- CsCl-type NiMn: DFT (PBEsol) density of states within about 0.4 eV of the Fermi level 0.788 states/eV per atom, spin polarisation near the Fermi level -40.09 %, largest spin moment on one atom 3.427 μB, Drude plasma energy (mean over directions) 5.590 eV, resistivity times mean free path, ρλ (mean over directions) 7.645 10⁻¹⁶ Ω m²
- molybdenum mononitride (MoN) (P6<sub>3</sub>/mmc, No. 194), Sn dopant on a Mo site (site 2 of 2), x_Sn = 25%: WC density of states within about 0.4 eV of the Fermi level 0.304 states/eV per atom
- tantalum digermanide (TaGe<sub>2</sub>) (P3<sub>2</sub>12, No. 153), Al dopant on a Ge site, 1 of 18 replaced: optB88-vdW density of states within about 0.4 eV of the Fermi level 0.314 states/eV per atom
- 1T-titanium diselenide, As dopant on a Se site, x_As = 25%: vdW-DF-C09 density of states within about 0.4 eV of the Fermi level 0.453 states/eV per atom
- ordered Sn<sub>0.5</sub>Ge<sub>0.5</sub>Se<sub>2</sub> (P2/m, No. 10), Sb dopant on a Se site (next to 2 Ge and 1 Sn), 1 of 16 replaced: r²SCAN+D3(BJ) density of states within about 0.4 eV of the Fermi level 0.290 states/eV per atom
- Si7C (P-43m): revPBE density of states within about 0.4 eV of the Fermi level 0.066 states/eV per atom
- IrO2 (P42/mnm), N substituting for O, 1 in 16: DFT (PBE) density of states within about 0.4 eV of the Fermi level 0.468 states/eV per atom
- Zr<sub>6</sub>CoInSb (P-62m, No. 189): DFT-LDA density of states within about 0.4 eV of the Fermi level 1.001 states/eV per atom
- HfTiVN<sub>3</sub> (P3m1, No. 156), O dopant on a N site (next to 3 Hf and 3 Ti), x_O = 16.7%: LAK density of states within about 0.4 eV of the Fermi level 0.493 states/eV per atom
- ordered SnSi<sub>1.5</sub>Ge<sub>0.5</sub>C<sub>2</sub> (Cm, No. 8): DFT (PBE) (remark: doubtful) density of states within about 0.4 eV of the Fermi level 0.174 states/eV per atom
- Hf3Zr2N5 (Immm), C substituting for N (site 3 of 3), 10% C: MS2 (remark: doubtful: the k-mesh, or the interpolation on it, may be too coarse) density of states within about 0.4 eV of the Fermi level 0.280 states/eV per atom
- Hf<sub>5</sub>N<sub>5</sub>O<sub>2</sub> (C2/m, No. 12), neutral N monovacancy (site 3 of 3), 36-site supercell: DFT (PBE) density of states within about 0.4 eV of the Fermi level 0.123 states/eV per atom